[r2SCAN+rVV10] unsupported slab model of β-Ga2O3(-201) built from 6 cation layers of the C2/m crystal, 2×1 slab supercell, top and bottom each binding 6 H2O per 45 Å² cell, (hkl) in the 12.2 × 3.0 × 5.8 Å setting (remark: not checked against measurements): surface stress σ_s parallel to the 6.08 Å side of the cell (+ tensile, − compressive) = 0.78 N/m, in-plane surface stress normal to the 6.08 Å lattice vector (positive = tensile) = 0.40 N/m, surface shear stress magnitude along the 6.08 Å cell vector = 0.04 N/m